Formula	Space group	System	Functional	Work function φ [eV]
Al8 Fe5(211) slab	I-43m	terminated by FeAl over 2 Al	DFT (r2SCAN)	4.4